First-principles data

At the HSE06 on r2SCAN+rVV10 geometries level, Mg-Ti co-doped wurtzite AlN with 16.7% Mg and 16.7% Ti on the cation sites ((0001) thin film, -1% epitaxial strain, one Al32Mg8Ti8N48 SQS supercell, lowest unconstrained path found for ferroelectric switching of 48 f.u.) shows a calculated E_gap (at the transition state) of 2.73 eV. At the r2SCAN+rVV10 level, polar orthorhombic (Pca21) ZrO2 with Ca on 3.12% of the cation sites and Nb on 6.25% of the cation sites (no applied stress, Zr29Nb2CaO64 quasirandom supercell (one configuration), homogeneous reversal via polar-spacer layer interchange) (remark: not checked against measurements; the band's highest image may be no saddle; another path to the same state is lower) shows a ferroelectric switching barrier of 100.9 meV per formula unit. According to PBEsol on r2SCAN geometries, Si on Al's site (2.9 Å into the amorphous Al2O3 from the electrode's outer plane; nearest its centre are Si at 0.0 Å, O at 1.6 Å and O at 1.6 Å) in a stack of amorphous Al2O3 film with TaN(001) top and bottom electrodes and 4.8 × 10¹⁴ cm⁻² of extra oxygen (remark: atoms' shifts narrowly missed their lab check; one small model of the interface; the stack has a lower, rebuilt form) has a defect-induced ΔEB(Ta 4f) (initial state, one atom 3.4 Å from the defect center, lower of 2 distinct values there) of -0.18 eV, a defect-induced Ta 4f BE shift without final-state effects (one atom 3.4 Å from the defect center, higher signed value of the 2 site types there) of -0.06 eV and an initial-state shift in the 1s binding energy of one oxygen atom caused by the defect centered 3.5 Å away of 0.28 eV. According to HSE06 hybrid DFT, an aluminum–boron defect pair (Al_{Si}–B_{C}) in 3C-silicon carbide [F-43m, no. 216] (3C polytype, charge -1, spin 1/2, about C3v symmetry, nucleus: C with 4 Si at 1.87 to 1.91 Å, 2.98 Å from the atom with the most spin, mean of 3 alike) has a ¹³C hyperfine A-tensor eigenvalue closest to zero of 13.5 MHz, a middle principal component of the carbon-13 HFC tensor (ordered by magnitude) of 13.7 MHz, an A(¹³C) principal value (largest in magnitude) of 27.7 MHz and a core-polarization contribution to the ¹³C isotropic hyperfine coupling constant of -4.84 MHz. At the HSE06-D3(BJ)//r2SCAN+rVV10 level, the etch step (*O)SiCl3 + HCl(g) → *OH + SiCl4(g) (HCl breaking the last Si-O back bond; once the site has reacted with 2 HCl) on Cl-terminated α-cristobalite SiO2(101) (4.9 Cl nm⁻²) (in-plane cell area of 1.63 nm²) shows a calculated Eg of the thin slab before reaction, surface states included of 7.47 eV, a highest occupied level of the slab relative to the vacuum level before reaction of -8.94 eV, an E_LUMO − E_vac of the slab before reaction of -1.47 eV, a calculated thin-slab band gap including surface states at the transition state of 5.86 eV, a calculated gap between the highest occupied and lowest unoccupied levels of the thin slab, surface states included, after the step and loss of any gaseous product of 7.68 eV and a vacuum-referenced energy of the slab's highest occupied state after reaction and desorption of any volatile product of -9.24 eV. At the r2SCAN meta-GGA level, F bound to the Ta vacancy in Al1 C1 Ta2 [P63/mmc, no. 194] (3 Al and 1 Ta around the F atom, energy to form the vacancy counted, F2 gas as the F source, removed Ta placed in a pure Ta reservoir) (remark: not checked against measurements) shows a solution energy E_sol excluding zero-point energy of 0.01 eV and a ZPE-corrected solution energy of 0.03 eV. At the HSE06 hybrid DFT level, a carbon–vacancy defect pair (C_{O}–v_{O}) in monoclinic hafnium oxide (4-fold Hf-coordinated O site (mean distance 2.20 Å) and 3-fold Hf-coordinated O site (mean distance 2.08 Å), total magnetic moment 0 μB for q = +2 and 1 μB for q = +1, metastable configuration for q = +1) (remark: it has rearranged away from the named sites; one charge is never the lowest (negative U); one vibration describes it poorly; such barriers missed their lab check, and real ones can be far lower) shows a ΔEb for e⁻ capture (Marcus), initial charge state +2 of 0.00 eV. According to r2SCAN ΔSCF on r2SCAN+rVV10 geometries, a surface N atom (bonded to 3 Al, and to Si of the adsorbate; level with the adsorbate-free surface's top heavy atom; one of 2 alike) beside reacted Si2H6 (split into H4Si2 (on N) and 2 × H (on Al)) on bare AlN(10-10) surface (1.08 nm⁻² coverage) (remark: its lab check passed, but had no case like this; other products may be lower) has a BE(N 1s) relative to E_vac of the surface prior to adsorption (single-line experimental calibration) of 402.17 eV, a ΔBE(N 1s) vs. the substrate peak of 1.06 eV, an initial-state N 1s chemical shift referenced to the substrate signal of 0.86 eV and a N 1s final-state shift vs. the substrate line of 0.20 eV.